First-principles data

BaMg2Mo3O12 [R-3c], gap: HSE06, wavelength: 325, thickness: 500
functional: r²SCAN+U with independent particles and HSE06's gap, at 325 nm
refractive index n at 325 nm (below the direct band gap): 1.96
birefringence at 325 nm (if below the direct band gap): 0.023